DFT results

coesite (SiO2) (space group C2/c), +1% biaxial strain in the (100) plane by mBJ => mean electron mass 0.53 electron masses [experiment: SiO2 (amorphous): electron mass = 0.5 m_e (film, tunnelling effective mass, thermally grown thin oxide, Fowler-Nordheim tunnelling)]
HfTi3Si2C6 (space group P3m1), +2.4% uniaxial strain along [11-20] by TASK (remark: doubtful) => mean electron mass 0.80 electron masses
C16H15 (space group P-1) by HSE06+D3(BJ) (remark: doubtful: the cell isn't fully relaxed) => mean electron mass 1.89 electron masses
IrTeBr (space group R3m) by rVV10 => mean electron mass 0.64 electron masses
Hf2PtS4Se2 (space group Cm) by rev-vdW-DF2 (remark: doubtful) => mean electron mass 1.12 electron masses
BiScO4 (space group Cmmm), at 6 GPa by GLLB-SC => mean electron mass 0.34 electron masses
Ruddlesden-Popper strontium orthotitanate (space group I4/mmm), +4.5% uniaxial strain along [110] by DFT (PBEsol) (remark: doubtful) => mean electron mass 0.62 electron masses
Be2CdMgS4 (space group P3m1) by WC => mean electron mass 0.30 electron masses
AlBi2S4I (space group C2/m) by BLYP (remark: doubtful) => mean electron mass 0.23 electron masses
CrRbSe2O8 (space group P-3) by vdW-DF2 (remark: doubtful) => mean electron mass 2.89 electron masses
C10H6S2 (space group P-1), at 0.5 GPa by rVV10 => mean electron mass 1.40 electron masses
Li2SiSeO6 (space group R3) by MS2 => mean electron mass 0.84 electron masses
cinnabar (HgS) (space group P3221), +3% shear strain between [1-100] and [11-20] by HSE06+D3 => mean electron mass 0.54 electron masses [experiment: unstrained HgS (sphalerite, F-43m): electron mass = 0.045 m_e]
Na3AuTe2 (space group I4132), on the lattice of Ag3AuTe2 by DFT (PBEsol) => mean electron mass 0.43 electron masses
Ga5AlP3As3 (space group P3m1) by r2SCAN-L => mean electron mass 0.12 electron masses
ZnAlNO (space group Pmc21) by DFT (PBEsol) => mean electron mass 0.25 electron masses